Simulation summary

[r²SCAN] amorphous indium zinc oxide with an atomic In:Zn ratio of 2:1, Zn atom (bonded to 5 O; 3.06 Å from the defect) at interstitial H (charge -1; as a hydroxyl; nearest metals Zn at 2.5 Å, In at 2.5 Å, Zn at 2.5 Å, In at 2.9 Å and Zn at 3.1 Å) (remark: not checked against measurements; a learned potential made the glass; it may ionize in a larger cell; metals trap two of the electrons, and in HSE06 such forms are almost never as stable as charge +1; without the cell's charged background, about 0.2 eV higher per unit of positive charge; with the core hole its sign may differ): initial-state contribution to the Zn 1s binding energy shift from the average over Zn atoms in the defect-free film = -0.26 eV, initial-state contribution to the Zn 1s binding energy shift, referenced to the same atom with no defect present = 0.23 eV
[r²SCAN] amorphous indium gallium zinc oxide with an atomic ratio of In:Ga:Zn = 1:3:2, Zn atom (bonded to 4 O; to 5 O without the defect; 2.35 Å from the defect) at an O vacancy (charge +2; the missing O was bonded to 3 Ga and 1 Zn; nearest metals Ga at 2.1 Å, Ga at 2.3 Å, Ga at 2.3 Å, Zn at 2.4 Å and Ga at 3.0 Å) (remark: not checked against measurements; a learned potential made the glass; without the cell's charged background, about 0.2 eV higher per unit of positive charge; with the core hole its sign may differ): initial-state contribution to the Zn 1s binding energy shift from the average over Zn atoms in the defect-free film = 0.25 eV, initial-state contribution to the Zn 1s binding energy shift, referenced to the same atom with no defect present = 0.30 eV
[r²SCAN] amorphous indium gallium zinc oxide with an atomic ratio of In:Ga:Zn = 3:2:1, Zn atom (bonded to 5 O; 2.41 Å from the defect) at an O vacancy (charge +2; the missing O was bonded to 1 In, 2 Ga and 1 Zn; nearest metals Zn at 2.4 Å, Ga at 2.5 Å, In at 2.8 Å, Ga at 2.9 Å and Ga at 3.5 Å) (remark: not checked against measurements; a learned potential made the glass; without the cell's charged background, about 0.2 eV higher per unit of positive charge; with the core hole its sign may differ): initial-state contribution to the Zn 1s binding energy shift from the average over Zn atoms in the defect-free film = 0.46 eV, initial-state contribution to the Zn 1s binding energy shift, referenced to the same atom with no defect present = 0.21 eV
[r²SCAN] amorphous indium zinc oxide with an atomic In:Zn ratio of 1:2, Zn atom (bonded to 4 O; 2.89 Å from the defect) at interstitial H (charge -1; as a hydroxyl; nearest metals Zn at 2.5 Å, Zn at 2.6 Å, Zn at 2.7 Å, Zn at 2.8 Å and Zn at 2.9 Å) (remark: not checked against measurements; a learned potential made the glass; it may ionize in a larger cell; metals trap two of the electrons, and in HSE06 such forms are almost never as stable as charge +1; includes a lasting rearrangement of the glass; without the cell's charged background, about 0.2 eV higher per unit of positive charge; with the core hole its sign may differ): initial-state contribution to the Zn 1s binding energy shift from the average over Zn atoms in the defect-free film = -0.17 eV, initial-state contribution to the Zn 1s binding energy shift, referenced to the same atom with no defect present = 0.10 eV
[r²SCAN] amorphous indium gallium zinc oxide with an atomic ratio of In:Ga:Zn = 5:1:3, Zn atom (bonded to 5 O; to 4 O without the defect; 3.79 Å from the defect) at an O vacancy holding one H (charge -1; as H on metal; the missing O was bonded to 2 In and 2 Zn; nearest metals In at 1.7 Å, In at 2.0 Å, Zn at 2.3 Å, Zn at 2.9 Å and Ga at 3.6 Å) (remark: not checked against measurements; a learned potential made the glass; it may ionize in a larger cell; metals trap two of the electrons, and in HSE06 such forms are almost never as stable as charge +1; without the cell's charged background, about 0.2 eV higher per unit of positive charge; with the core hole its sign may differ): initial-state contribution to the Zn 1s binding energy shift from the average over Zn atoms in the defect-free film = -0.15 eV, initial-state contribution to the Zn 1s binding energy shift, referenced to the same atom with no defect present = -0.18 eV
[r²SCAN] amorphous indium zinc oxide with an atomic In:Zn ratio of 1:5, Zn atom (bonded to 4 O; 3.85 Å from the defect) (the higher in shift of 2 such) at two interstitial H from a split H2 (charge 0; as one H on metal and a hydroxyl; the metals nearest to either H are Zn at 1.6 Å, Zn at 2.4 Å, Zn at 2.5 Å, In at 2.6 Å and In at 2.7 Å) (remark: not checked against measurements; a learned potential made the glass; includes a lasting rearrangement of the glass; with the core hole its sign may differ): initial-state contribution to the Zn 1s binding energy shift from the average over Zn atoms in the defect-free film = 0.42 eV, initial-state contribution to the Zn 1s binding energy shift, referenced to the same atom with no defect present = 0.19 eV
[r²SCAN] amorphous Ga-Zn oxide (Ga:Zn = 1:2), Zn atom (bonded to 4 O; 3.97 Å from the defect) at an O vacancy holding two H (charge +2; as one H on metal and a hydroxyl; the missing O was bonded to 4 Zn; nearest metals Zn at 1.8 Å, Zn at 1.9 Å, Zn at 2.1 Å, Zn at 2.4 Å and Zn at 3.4 Å) (remark: not checked against measurements; a learned potential made the glass; without the cell's charged background, about 0.2 eV higher per unit of positive charge; with the core hole its sign may differ): initial-state contribution to the Zn 1s binding energy shift from the average over Zn atoms in the defect-free film = 0.27 eV, initial-state contribution to the Zn 1s binding energy shift, referenced to the same atom with no defect present = 0.10 eV
[r²SCAN] amorphous indium gallium zinc oxide with an atomic ratio of In:Ga:Zn = 2:1:2, Zn atom (bonded to 4 O; 2.64 Å from the defect) at an O vacancy holding two H (charge +2; as one H on metal and a hydroxyl; the missing O was bonded to 2 In and 1 Zn; nearest metals In at 1.8 Å, Zn at 2.5 Å, Zn at 2.7 Å, In at 2.8 Å and Zn at 3.2 Å) (remark: not checked against measurements; a learned potential made the glass; the structure isn't a minimum in HSE06; includes a lasting rearrangement of the glass; without the cell's charged background, about 0.2 eV higher per unit of positive charge; with the core hole its sign may differ): initial-state contribution to the Zn 1s binding energy shift from the average over Zn atoms in the defect-free film = 0.37 eV, initial-state contribution to the Zn 1s binding energy shift, referenced to the same atom with no defect present = 0.49 eV
[r²SCAN] amorphous indium gallium zinc oxide with an atomic ratio of In:Ga:Zn = 2:1:3, Zn atom (bonded to 4 O; 2.45 Å from the defect) at interstitial H (charge -1; as a hydroxyl; nearest metals Zn at 2.4 Å, Zn at 2.5 Å, Ga at 2.5 Å, In at 2.8 Å and Ga at 3.0 Å) (remark: not checked against measurements; a learned potential made the glass; metals trap two of the electrons, and in HSE06 such forms are almost never as stable as charge +1; includes a lasting rearrangement of the glass; without the cell's charged background, about 0.2 eV higher per unit of positive charge; with the core hole its sign may differ): initial-state contribution to the Zn 1s binding energy shift from the average over Zn atoms in the defect-free film = 0.23 eV, initial-state contribution to the Zn 1s binding energy shift, referenced to the same atom with no defect present = -0.08 eV
[r²SCAN] amorphous In-Ga-Zn oxide (In:Ga:Zn = 1:1:2), Zn atom (bonded to 4 O; 3.51 Å from the defect) at an O vacancy (charge 0; the missing O was bonded to 1 In, 1 Ga and 2 Zn; nearest metals Ga at 1.6 Å, In at 1.6 Å, Zn at 2.7 Å, Zn at 2.9 Å and Ga at 3.1 Å) (remark: not checked against measurements; a learned potential made the glass; with the core hole its sign may differ): initial-state contribution to the Zn 1s binding energy shift from the average over Zn atoms in the defect-free film = -0.37 eV, initial-state contribution to the Zn 1s binding energy shift, referenced to the same atom with no defect present = 0.19 eV
[r²SCAN] amorphous indium gallium zinc oxide with an atomic ratio of In:Ga:Zn = 1:3:6, Zn atom (bonded to 4 O; 2.33 Å from the defect) at interstitial H (charge +1; as a hydroxyl; nearest metals Zn at 2.3 Å, Zn at 2.4 Å, Ga at 2.5 Å, Zn at 2.6 Å and Ga at 2.7 Å) (remark: not checked against measurements; a learned potential made the glass; without the cell's charged background, about 0.2 eV higher per unit of positive charge; with the core hole its sign may differ): initial-state contribution to the Zn 1s binding energy shift from the average over Zn atoms in the defect-free film = 0.26 eV, initial-state contribution to the Zn 1s binding energy shift, referenced to the same atom with no defect present = 0.16 eV
[r²SCAN] amorphous indium zinc oxide with an atomic In:Zn ratio of 1:1, Zn atom (bonded to 4 O; 3.10 Å from the defect) at interstitial H (charge +1; as a hydroxyl; nearest metals In at 2.6 Å, In at 2.6 Å, In at 2.8 Å, Zn at 2.9 Å and Zn at 3.1 Å) (remark: not checked against measurements; a learned potential made the glass; without the cell's charged background, about 0.2 eV higher per unit of positive charge; with the core hole its sign may differ): initial-state contribution to the Zn 1s binding energy shift from the average over Zn atoms in the defect-free film = 0.04 eV, initial-state contribution to the Zn 1s binding energy shift, referenced to the same atom with no defect present = -0.08 eV